DFT results

Formula; Space group; System; Theory; Remark; Result
NiRh3; P63/mmc; -; r2SCAN; -; "largest atomic moment 1.07 μB; magnetisation 0.70 T; size of the spin polarisation at Fermi level 26 %; lead of parallel spins over the best other order 54 meV per magnetic atom"
barium cyanamide; R3c; (41-50)-oriented surface; r2SCAN; -; surface energy 0.28 J/m2
CsN4Ni12; P4/mmm; -; r2SCAN; the magnetic order is undecided; magnetic moment 0.49 μB/atom
ClNaO32Sc7V7; Fmm2; -; HSE06; -; "density 3.62 g/cm³; energy above competing phases 58 meV/atom"
CuPN2; I-42d; -; HSE06+D3; -; magnetic moment 0.00 μB/atom
As4Cs3Ga7Ge6; F-43m; (111)-oriented surface; r2SCAN+rVV10; -; surface energy 0.63 J/m2
AgGaScZr; F-43m; -; r2SCAN; -; "density 6.69 g/cm³; energy above competing phases 121 meV/atom; cohesive energy 4.24 eV/atom; states at Fermi level 0.41 per eV per atom"
ScWB3; Cmcm; -; r2SCAN; -; formation energy -0.73 eV/atom
silicon diselenide; I-42d; -; HSE06; -; calculated least direct gap 3.31 eV
BaHgSe2; Pmc21; (010) surface; the study of adsorption in HSE06 (starting from r2SCAN+rVV10's structures); -; "adsorption energy of O by HSE06 1.48 eV; adsorption energy of S by HSE06 0.59 eV; adsorption energy of O less that of S by HSE06 0.89 eV"
GaNi3Sb; P-6m2; (10-12)-oriented surface, spin-restricted; r2SCAN; -; surface energy 1.57 J/m2
Ca2GaHg; Pmc21; (102)-oriented surface; r2SCAN; -; adsorption energy of whole NH3 in r2SCAN -0.84 eV